{"formula": "Bi3Ni2MnO3(PO4)3", "sg": "P-1, #2", "case": "temperature: 300", "xc": "Boltzmann equation in r²SCAN+U", "remark": "without scattering by spins", "r2SCAN+U direction-averaged lattice thermal conductivity κ_L at 300 K [W m⁻¹ K⁻¹]": 3.00, "lowest directional κ_L at 300 K (r2SCAN+U, phonon BTE) [W m⁻¹ K⁻¹]": 2.36, "r2SCAN+U Boltzmann-transport phonon thermal conductivity anisotropy factor (highest/lowest direction) at T = 300 K": 1.46}
{"formula": "C36 MgZn2", "sg": "P63/mmc", "observed": "MgZn2 (η', distorted Ni2In (B8_2) type, P21/m): density = 4.34 g/cm³ (density from lattice constants, precipitate in Al-Zn-Mg alloy, electron diffraction)", "xc": "r2SCAN meta-GGA", "density ρ [g/cc]": 5.37, "decomposition energy ΔE_d (compound minus competing phases) [meV per atom]": 6, "cohesive energy E_c [eV/atom]": 1.71, "DOS at the Fermi level [per eV per atom]": 0.21}
{"formula": "Hf2MoTe2", "sg": "I4/mmm, #139", "xc": "r²SCAN, intrinsic part, bands filled at 300 K", "σ_SH (r2SCAN) [ħ/e S/cm]": -189, "σ_SH (r2SCAN, spin ∥ spin current) [ħ/e S/cm]": 113}
{"formula": "HfBeSi", "sg": "P6_3/mmc, #194", "xc": "GGA-PBEsol", "volume per atom [Å³/atom]": 13.8}